Simulation summary

Compound, Symmetry, Case, Functional, (+/0) donor level above the valence band [eV], Donor ionization energy (+/0) [eV]
Ga₂O₆Sr₃, I4/mmm, Si substitutional on Ga, DD-RSH-CAM, 4.31, 0.02
chalcopyrite AGSe, -, native Se interstitial, DD-RSH-CAM, 0.44, 1.45